Crystal, Symmetry, Case, Method, Remark, Result, observed
Sn3O4, P21/c, "Zr substituting for Sn (6-fold site), 16.7% Zr", HSE06+D3, -, lattice constant a 8.147 Å; lattice constant b 4.880 Å; lattice constant c 5.811 Å; mean distance from the doped site to its 6 nearest neighbours 2.099 Å; change in volume per atom 1.419 %, -
MnGaB, No. 65, "(100) slab, film thickness 8.4 Å", HISS, doubtful, work function 4.4 eV, -
RbAu3Sn, R3m, -, DFT-LDA, -, density of states within about 0.4 eV of the Fermi level 0.198 states/eV per atom, -
Cu₂HgGeSe₂Te₂, No. 5, "Tl_Hg, 1 out of 4", SOGGA, -, density of states within about 0.4 eV of the Fermi level 0.141 states/eV per atom, -
Hf2TiSe4Te2, C2/m, "sheet, 2 layers", HISS, -, ionization energy 5.3 eV, -
Cs₂Ni₃S₄, No. 69, "Va_S×, 36-atom simulation cell, with respect to the elemental phases", SevenNet-l3i5 (machine-learned potential), -, formation energy 1.7 eV, -
LaCu₂Bi₂S₂O₄, No. 139, "Cu_S×, 33-atom simulation cell, with respect to the elemental phases", DFT-LDA, doubtful: it includes the strain energy of another functional's geometry, formation energy 2.5 eV, -
ZrTiAu6, C2/m, "Na substituting for Zr, 1 in 4", GGA-PBEsol, -, substitution energy 1.5 eV, -
CoTi2Si2, P4/mbm, -, PET-OMat-S (machine-learned potential), -, bulk modulus 163 GPa, -
IrCoCuSi, No. 216, "Au_Cu, 1 out of 8", GGA-PBEsol, -, density of states within about 0.4 eV of the Fermi level 0.741 states/eV per atom, -
YHBrI, -, "neutral H vacancy in a sheet, 36-atom cell", r²SCAN+rVV10, "doubtful: differences from other cells or methods may come from unequal k-meshes, smearings or other settings", largest spin moment on one atom 0.082 μB, -
MnIn₂S₂Se₂, No. 5, -, PBEsol+DMFT, -, largest lasting moment of a d shell in the paramagnet 4.772 μB; largest instantaneous moment of a d shell 4.797 μB, -
CaC₆, No. 166, "(101̄0) slab, film thickness 6.2 Å", HSEsol, -, calculated band gap 0.0 eV, "bulk CaC6 (R-3m): band gap 0 eV (a metal, no gap)"
Ga5Al2As6Sb, R3m, "neutral Ga vacancy (site 5 of 5), 42-atom cell", r²SCAN, -, mean outward shift of the defect site's first shell of neighbours -0.188 Å; largest shift of a host atom 0.226 Å, -
HfTiNi2Si2, Amm2, -, r²SCAN, -, density of states within about 0.4 eV of the Fermi level 0.595 states/eV per atom, -
ZrSnS₃Se, No. 31, "2D sheet, number of layers: 2", r²SCAN+D3(BJ)-ATM, doubtful, ionization energy 6.6 eV, -
TlSe-type thallium monosulfide, -, "(101) slab, film thickness 5.1 Å", SCAN, -, electron affinity 3.6 eV, -
CsK₂ScP₂O₈, No. 164, "Sr_K, 1 out of 4", DD-r²SCANH, -, calculated widest gap near the Fermi level 5.925 eV; largest spin moment on one atom 0.633 μB, -
thortveitite-type Sc2Ge2O7, C2/m, "Cu substituting for Ge, 1 in 8", DFT-LDA, -, net spin moment of the cell 1 μB; largest spin moment on one atom 0.348 μB, -
Ta₄C₂SbAs, No. 187, "(112̄0) slab, film thickness 6.6 Å", r²SCAN, -, mean distance to the nearest neighbour 2.280 Å; distance between the film's outermost nuclei 5.905 Å; shortest distance between two atoms 2.109 Å, -
GeC (germanium carbide), No. 10, -, r²SCAN, -, volume 16 Å³ per atom, -
Sc₅Fe, No. 2, -, PET-OMat-S (machine-learned potential), -, bulk modulus 56 GPa, -
Rb₂SbSnH, No. 11, -, r²SCAN, -, electron effective mass 0.19 electron masses, -
Fe2Pt2Cu3Ni3, Pm, -, WC, -, density of states within about 0.4 eV of the Fermi level 1.012 states/eV per atom; spin polarisation near the Fermi level -38.49 %; largest spin moment on one atom 2.768 μB, -
Zr4CoAg3, P4/mmm, -, GGA-PBEsol, -, density of states within about 0.4 eV of the Fermi level 0.998 states/eV per atom; spin polarisation near the Fermi level 1.20 %; largest spin moment on one atom 0.726 μB, -
rhombohedral BiAlO₃, No. 161, "Pt_Al, 1 out of 8", PET-OMat-S (machine-learned potential), -, substitution energy 7.9 eV, -
Mg₁₂B₂₃C, No. 5, middle impurity pair, r²SCAN, -, shortest distance between the two C atoms 2.959 Å, -
C15 ZrCr2, Fd-3m, "neutral Zr-on-Cr antisite, 24-atom cell, Cr-rich", LAK, doubtful: it includes the strain energy of another functional's geometry, formation energy 0.3 eV, -
Tl₂MnSiSe₄, No. 121, "(100) slab, film thickness 4.0 Å", HISS, not the ground state, magnetic moment 0.6 μB per atom, -
Pt₆Ni₅P, No. 71, -, r²SCAN, -, lattice constant a 3.943 Å; lattice constant b 6.991 Å; lattice constant c 11.49 Å, -
Bi₅Se₈, No. 216, -, PET-OMat-S (machine-learned potential), -, shear modulus (Hill average) 4.93 GPa; Young's modulus (Hill average) 13.90 GPa; elastic constant C11 31.70 GPa; elastic constant C12 22.71 GPa; elastic constant C44 5.24 GPa; Poisson's ratio (Hill average) 0.410, -
Cd4ZnS4Te, I-4m2, -, Stillinger-Weber (force field), -, volume 25 Å³ per atom, -